{"compound": "nitrogen on the oxygen site near the interface of SiO₂ on polar-face GaN", "system": "2.6 Å into the amorphous SiO2 from interface 2, the N face, (000-1), of GaN against SiO2, at a site bonded to 2 Si, Fermi level at the VBM of GaN, against N2 molecules and O2 molecules", "method": "DFT (r2SCAN)", "remark": "one site in one model; not checked against measurements", "E_form(q = +1) [eV]": 4.42, "E_form(q = 0) [eV]": 4.94, "E_form(q = -1) [eV]": 6.54}
{"compound": "N(CH₃)₂ adsorbed on η2-CuAl(001) terminated by Al and Cu (axes b < c < a)", "method": "optB88-vdW//rev-vdW-DF2", "remark": "the same calculation in rev-vdW-DF2 missed its lab check", "formation energy taking CH₄(g), NH₃(g) and H₂(g) as reference states [eV]": 0.58}